Computed values

LaCu₂/3C-SiC(001)
functional: DFT (r2SCAN)
interfacial energy σ: 1.38 J/m^2

a-Ti₀.₈Tb₀.₂O₁.₁₆N₀.₅/GaN
functional: dielectric-dependent PBE0
remark: a learned potential made the glass; 4f levels left out
computed electronic band gap of the insulating layer: 3.206 eV

film of cubic TaN(100) on cubic RhSi(100)
functional: r2SCAN+rVV10
ideal work of separation: 2.37 J/m^2
minimum atom–atom distance between film and substrate: 2.52 angstrom
contact potential difference (CPD): -1.45 eV

1L-MoₓW₁₋ₓS₂ (x = 0.25)/1L-WSe₂
functional: HSE06 with r2SCAN's spin-orbit shift
computed bandgap of the bottom layer: 1.720 eV
computed bandgap of the top layer: 2.048 eV

Pnnm InS(010) on F-43m CdSe(110)
functional: r2SCAN+rVV10 with HSE06 band edges
band offset VBM(film) − VBM(substrate): 0.22 eV
band offset CBM(film) − CBM(substrate): 0.72 eV

Cr(110) on YF₃(001)
functional: r2SCAN+rVV10
remark: this method failed a lab check: a work of adhesion's change between two substrates
ideal work of separation: 0.95 J/m^2
adhesion work (no more than twice the surface energy of the metal): 0.95 J/m^2
wetting angle θ: 134 deg

Cmcm TiSi2(010) on I-42d CuAlTe2(110)
functional: r2SCAN+rVV10
remark: this method failed a lab check: work of separation
ideal work of separation: 1.41 J/m^2

cubic BaSnO₃(100)/cubic CdSe(110) heterojunction
functional: r2SCAN+rVV10 with HSE06 band edges
band offset VBM(film) − VBM(substrate): -1.97 eV
band offset CBM(film) − CBM(substrate): -0.78 eV

cubic InSb(110)/tetragonal BaTiO₃(110) heterojunction
functional: r2SCAN+rVV10 with HSE06 band edges
band offset VBM(film) − VBM(substrate): 2.98 eV
band offset CBM(film) − CBM(substrate): -0.21 eV

crystalline CrPd in contact with a-HfSiO₄, interfacial oxygen 4.5 nm⁻²
functional: r2SCAN with HSE06 band edges
remark: a learned potential made the glass; doubtful
p-type Schottky barrier: 3.415 eV

film of cubic CaS(100) on defect chalcopyrite ZnIn₂Se₄(100)
functional: r2SCAN+rVV10
ideal work of separation: 0.28 J/m^2
minimum atom–atom distance between film and substrate: 3.26 angstrom
interface dipole potential: -0.37 eV

film of rutile RuO₂(100) on orthorhombic Ag₂SeO₄(111)
functional: r2SCAN+rVV10
minimum atom–atom distance between film and substrate: 2.08 angstrom
interface dipole potential: 0.29 eV

interface of In₀.₅Al₀.₃₇₅Ga₀.₁₂₅P with AlₓGa₁₋ₓAs (x = 0.5) on GaAs(001)
functional: HSE06 + SOC
band offset CBM(second layer) − CBM(first layer): 0.157 eV
band offset VBM(first layer) − VBM(second layer): -0.401 eV
computed bandgap of the first layer: 2.200 eV
computed bandgap of the second layer: 1.956 eV

interface of Ge with InₓGa₁₋ₓP (x = 0.1875) on Ge(110)
functional: HSE06 + SOC
remark: this method failed a lab check: barrier for electrons
band offset CBM(second layer) − CBM(first layer): 0.270 eV

hexagonal V₂AlC(0001)/hexagonal MoSe₂(0001) contact
functional: r2SCAN+rVV10 with HSE06 band edges
remark: this method failed a lab check: a barrier's change between two metals on one substrate
n-type Schottky barrier: 0.56 eV
p-type Schottky barrier: 0.85 eV

Rh(111) on rutile-structured TiO₂(100)
functional: r2SCAN+rVV10
remark: this method failed a lab check: a work of adhesion's change between two substrates
ideal work of separation: 0.91 J/m^2
adhesion work (no more than twice the surface energy of the metal): 0.91 J/m^2
wetting angle θ: 131 deg